Compound & Symmetry & Functional & Result \\
\hline
natisite-type TiLi$_2$GeO$_5$ & - & r2SCAN + SOC & valence-band spin splitting 0.00 meV; valence-band spin-splitting coefficient α 0.00 eV Å; conduction-band spin splitting 0.00 meV; spin-splitting coefficient α$_{CB}$ 0.00 eV Å \\
C$_{16}$H$_{18}$Cl$_2$N$_2$O$_{10}$Pd & P$\bar{1}$, triclinic & r2SCAN + SOC & valence-band spin splitting 0.00 meV; valence-band spin-splitting coefficient α 0.00 eV Å; conduction-band spin splitting 0.00 meV; spin-splitting coefficient α$_{CB}$ 0.00 eV Å \\
Cs2Pb2Cl5F & Amm2 & r2SCAN + SOC & valence-band spin splitting 9 meV; valence-band spin-splitting coefficient α 0.39 eV Å; conduction-band spin splitting 37 meV; spin-splitting coefficient α$_{CB}$ 0.49 eV Å \\
C$_{10}$H$_{16}$N$_4$O$_7$Zn & P$\bar{1}$, triclinic & r2SCAN + SOC & valence-band spin splitting 0.00 meV; valence-band spin-splitting coefficient α 0.00 eV Å; conduction-band spin splitting 0.00 meV; spin-splitting coefficient α$_{CB}$ 0.00 eV Å \\
Mg$_2$TeSe & P3m1, trigonal & r2SCAN + SOC & valence-band spin splitting 0.00 meV; conduction-band spin splitting 0.00 meV \\
CdTcO4I & C2/m & r2SCAN + SOC & valence-band spin splitting 0.00 meV; valence-band spin-splitting coefficient α 0.00 eV Å; conduction-band spin splitting 0.00 meV; spin-splitting coefficient α$_{CB}$ 0.00 eV Å \\
AlGaRaO$_4$ & P321, trigonal & r2SCAN + SOC & valence-band spin splitting 39 meV; conduction-band spin splitting 0.00 meV \\
C$_{20}$H$_{24}$Mo$_2$N$_2$O$_8$ & P$\bar{1}$, triclinic & r2SCAN + SOC & valence-band spin splitting 0.00 meV; valence-band spin-splitting coefficient α 0.00 eV Å; conduction-band spin splitting 0.00 meV; spin-splitting coefficient α$_{CB}$ 0.00 eV Å \\
BaLi$_3$NaB$_6$O$_{12}$ & R$\bar{3}$, rhombohedral & r2SCAN + SOC & valence-band spin splitting 0.00 meV; valence-band spin-splitting coefficient α 0.00 eV Å; conduction-band spin splitting 0.00 meV; spin-splitting coefficient α$_{CB}$ 0.00 eV Å \\
C$_{12}$H$_{22}$N$_4$O$_{10}$ & P$\bar{1}$, triclinic & r2SCAN + SOC & valence-band spin splitting 0.00 meV; valence-band spin-splitting coefficient α 0.00 eV Å; conduction-band spin splitting 0.00 meV; spin-splitting coefficient α$_{CB}$ 0.00 eV Å \\
alpha-Bi$_2$O$_5$Se & - & r2SCAN + SOC & valence-band spin splitting 0.00 meV; conduction-band spin splitting 56 meV; spin-splitting coefficient α$_{CB}$ 0.39 eV Å \\
TlHg$_2$F & Pmmn, orthorhombic & r2SCAN + SOC & valence-band spin splitting 0.00 meV; valence-band spin-splitting coefficient α 0.00 eV Å; conduction-band spin splitting 0.00 meV; spin-splitting coefficient α$_{CB}$ 0.00 eV Å \\
Al$_5$CuSe$_8$ & P$\bar{4}$2m, tetragonal & r2SCAN + SOC & valence-band spin splitting 0.00 meV; conduction-band spin splitting 0.00 meV \\
C$_{20}$H$_{22}$B$_2$N$_2$O$_{14}$ & P$\bar{1}$, triclinic & r2SCAN + SOC & valence-band spin splitting 0.00 meV; valence-band spin-splitting coefficient α 0.00 eV Å; conduction-band spin splitting 0.00 meV; spin-splitting coefficient α$_{CB}$ 0.00 eV Å \\
Rb3TlBr4 & I4/mmm & r2SCAN + SOC & valence-band spin splitting 0.00 meV; valence-band spin-splitting coefficient α 0.00 eV Å; conduction-band spin splitting 0.00 meV; spin-splitting coefficient α$_{CB}$ 0.00 eV Å \\
cubic cadmium difluoride & - & r2SCAN + SOC & valence-band spin splitting 0.00 meV; valence-band spin-splitting coefficient α 0.00 eV Å; conduction-band spin splitting 0.00 meV; spin-splitting coefficient α$_{CB}$ 0.00 eV Å \\
CsSnF$_3$ (cesium trifluorostannate) & Pnma, orthorhombic & r2SCAN + SOC & valence-band spin splitting 0.00 meV; valence-band spin-splitting coefficient α 0.00 eV Å; conduction-band spin splitting 0.00 meV; spin-splitting coefficient α$_{CB}$ 0.00 eV Å \\
TaAg$_7$S$_6$ & Cm, monoclinic & r2SCAN + SOC & valence-band spin splitting 23 meV; valence-band spin-splitting coefficient α 0.14 eV Å; conduction-band spin splitting 0.00 meV; spin-splitting coefficient α$_{CB}$ 0.06 eV Å \\
AlCaLiH$_6$ & P$\bar{3}$1c, trigonal & r2SCAN + SOC & valence-band spin splitting 0.00 meV; valence-band spin-splitting coefficient α 0.00 eV Å; conduction-band spin splitting 0.00 meV; spin-splitting coefficient α$_{CB}$ 0.00 eV Å \\
YRbSeS & P6$_3$mc, hexagonal & r2SCAN + SOC & valence-band spin splitting 0.00 meV; conduction-band spin splitting 0.00 meV \\
C15H9NO4 & P-1 & r2SCAN + SOC & valence-band spin splitting 0.00 meV; valence-band spin-splitting coefficient α 0.00 eV Å; conduction-band spin splitting 0.00 meV; spin-splitting coefficient α$_{CB}$ 0.00 eV Å \\
Bi$_2$AcRb$_3$Se$_6$ & C2/m, monoclinic & r2SCAN + SOC & valence-band spin splitting 0.00 meV; valence-band spin-splitting coefficient α 0.00 eV Å; conduction-band spin splitting 0.00 meV; spin-splitting coefficient α$_{CB}$ 0.00 eV Å \\
Cs4CuAuP2 & C2/m & r2SCAN + SOC & valence-band spin splitting 0.00 meV; valence-band spin-splitting coefficient α 0.00 eV Å; conduction-band spin splitting 0.00 meV; spin-splitting coefficient α$_{CB}$ 0.00 eV Å \\
CoRb$_2$H$_5$ & P4/mmm, tetragonal & r2SCAN + SOC & valence-band spin splitting 0.00 meV; valence-band spin-splitting coefficient α 0.00 eV Å; conduction-band spin splitting 0.00 meV; spin-splitting coefficient α$_{CB}$ 0.00 eV Å \\